First-principles data

## Hg2AuBi [F-43m], at 3 GPa
r2SCAN+rVV10 results
theoretical band gap: 0.00 eV

## Mg2BaP2 [P-3m1, no. 164], +1.5% biaxial strain in the (0001) plane
optB88-vdW results
theoretical smallest direct gap: 1.878 eV

## Ge7Si [Pmm2, no. 25]
DFT (LDA) results
lowest optical phonon at the zone centre (negative if imaginary): 76.95 cm⁻¹

## SiGe [P-6m2, no. 187], +0.8% biaxial strain in the (10-10) plane
Tersoff (force field) results
volume: 21.5 Å³/atom

## InScN2 [P3m1, no. 156]
GW (G0W0 from PBEsol) results
theoretical smallest direct gap: 2.244 eV

## PbCl2-type BaCl2
HSE06@PBE results
theoretical band gap: 6.33 eV

## CsCl-type NiMn
DFT (LDA) results
density of states within about 0.2 eV of the Fermi level: 0.950 states/eV per atom
mean Fermi velocity: 3.072 10⁵ m/s
spin polarisation near the Fermi level: -45.58 %
largest spin moment on one atom: 3.148 μB

## GaIn2SbAs2 [P3m1, no. 156]
DFT (LDA) results
remark: doubtful: it includes the strain energy of another functional's geometry
formation energy: -0.13 eV/atom

## Zn7CdTe8 [R3m, no. 160]
PET-OMAD-S (machine-learned potential) results
elastic constant C44: 18.97 GPa
Poisson's ratio (Hill average): 0.305
longitudinal speed of sound in a polycrystal: 3.635 km/s
transverse speed of sound in a polycrystal: 1.927 km/s
elastic Debye temperature: 209.3 K

## ZrGe3O8 [P2/c, no. 13], P2/c order with 50% unlike pairs
MACE-MPA-0 (machine-learned potential) results
volume: 11.9 Å³/atom

## InGaTe2 [P-6m2]
DFT (LDA) results
volume: 31.8 Å³/atom

## GeBi2SeTe3, freestanding sheet
rVV10 results
mean distance to the nearest neighbour: 3.014 Å
height between the outermost atoms: 11.41 Å
lattice constant a: 4.313 Å
mean distance from the Bi site to its 6 nearest neighbours: 3.189 Å